Simulation summary

* CaAl<sub>2</sub>O<sub>4</sub> (Cmcm): r2SCAN meta-GGA bulk elastic modulus 199 GPa
* In<sub>5</sub>Te (P-1): r²SCAN+rVV10 net magnetization 0.00 μ_B/atom